According to DFT (PBEsol), a (001)-cut slab of La3Y2Au3 (about 11 Å thick (on the ordered crystal's own axes), with Gd for the outermost Y) has a net magnetic moment μ of 1.93 μB/atom.
At the GAM level, the (10-10) surface of YSc3Ni4 (space group R-3m) (6.4 Å film) shows a computed band-gap energy of 0.00 eV.
At the DFT-LDA level, a neutral Sn-on-Se antisite defect (site 5 of 5) in Zr2Sn2S3Se5 (space group P3m1, no. 156) (36-atom cell) shows a highest spin moment of any atom of 0.000 μB.
According to r²SCAN+D3(BJ), a 2D slab of Ti2Sn3S6Se4 (space group C2/m, no. 12) (2 layers) has a cleaving energy of 0.33 J m-2.